At the r²SCAN+rVV10 level, the (031) surface of InSi2P in Pmm2 (remark: may be polar) shows an E_surf of 1.25 J/m². According to DFT (r2SCAN), Sn9Ga in I-4 has a phonon-limited resistivity at 300 K along the most conductive direction (r2SCAN) of 29.28 micro-ohm cm, a resistivity ratio of the least conductive to the most conductive direction at the r2SCAN level of 1.01, a phonon-limited resistivity at 77 K from the Ziman formula (r2SCAN) of 5.16 micro-ohm cm, a temperature coefficient of resistivity (TCR) due to electron-phonon scattering at 300 K, calculated with r2SCAN of 0.356 % per K, a Drude mean free time of electrons at 300 K from the r2SCAN functional of 15.2 fs and a plasma energy ħω_p (r2SCAN) of 3.31 eV. At the DFT (r2SCAN) level, K2Pt2Ge in C2221 shows a formation enthalpy of -0.41 eV atom⁻¹. According to DFT (r2SCAN), the (511) surface of Ba6HfO8 in Fm-3m has an E_surf of 0.64 J/m². According to DFT-PBEsol, the (001) surface of Tc2Zr2C3 in C2/m has an E_surf of 2.35 J/m². At the Boltzmann equation in the hybrid HSE06 level, RhLa6O12 in R-3 (remark: without scattering by spins) shows a ratio of κL along the most conductive direction to that along the least conductive at 300 K (Boltzmann transport, HSE06) of 1.23, a min. principal κL (300 K, BTE, HSE06) of 2.26 W m⁻¹ K⁻¹ and an average lattice thermal conductivity at 300 K (HSE06) of 2.43 W m⁻¹ K⁻¹. According to DFT (r2SCAN), interstitial H in HfSnO4 in Cmmm has a lattice volume expansion due to a single hydrogen interstitial of 7.5 Å^3 and a change in total magnetization of the cell upon insertion of one H atom of 0.00 μ_B. At the Boltzmann equation in PET-MAD, on a structure that the potential relaxed and DFT didn't level, Al4ZnAs4Se in R3m (temperature: 300) shows a coherence fraction κC/κL at 300 K (MLIP, BTE) of 0.69 %, a four-phonon scattering fraction for heat-carrying phonons at 300 K (BTE, MLIP) of 12.0 %, a κ-weighted median phonon MFP (MLIP, BTE, 300 K) of 127.5 nm, a MLIP lattice thermal conductivity in the a direction at 300 K from the phonon BTE of 27.20 W m⁻¹ K⁻¹, a b-axis lattice thermal conductivity at 300 K (machine-learned interatomic potential, phonon BTE) of 27.20 W m⁻¹ K⁻¹ and a lattice thermal conductivity along the c axis at 300 K (BTE, MLIP) of 16.74 W m⁻¹ K⁻¹. According to DFT (r2SCAN), CuNi3P8 in C2/m has an atomic volume of 14.1 Å³/atom. According to DFT (r2SCAN), TiVC2 in P-3m1 has an atomic volume of 9.5 Å³/atom. At the r²SCAN+U level, Gd2CuMnO6 in P21/m shows a modulus of rigidity of 73 GPa and a Young's modulus of elasticity of 193 GPa. According to Meep, on r²SCAN, bismuth oxytelluride in I4/mmm (gap: own, wavelength: 365, period: 100, width: 30, height: 150) has a 365 nm extinction ratio as a wire-grid polarizer of 41.3 dB and a pass-axis transmittance of the wire grid at 365 nm of 62 %. At the DFT (r2SCAN) level, NdB2C in R-3m shows a 300 K resistivity of 8-nm-wide square nanowires calculated with the r²SCAN functional of 45.4 micro-ohm cm. At the DFT (r2SCAN) level, the (221) surface of GeSi15C16 in P-42m (remark: may be polar) shows an E_surf of 4.01 J/m². According to DFT (r2SCAN), IrFeMg2O6 in R3 has a calculated band gap of 0.00 eV. At the DFT (r2SCAN) level, Be3HgI8 in Cc shows a B0 of 1 GPa.